DFT results

1. monoclinic NbMg5O6 [C2/m]: PBEsol (remark: doubtful: a missing or small moment may come from starting with too little spin, or none) DOS near E_F (about ±0.4 eV) 0.566 states/eV per atom, G_Hill 87.82 GPa, Hill-averaged Young's modulus 223.1 GPa